- 1H-MoS2 monolayer, free-standing, with one top-side S point vacancy and one Re atom: r2SCAN+rVV10 (remark: this method missed its lab check) energy relative to bulk Re (at the transition state for passing through) 6.74 eV, energy relative to an adatom on the pristine sheet (at the transition state for passing through) 0.47 eV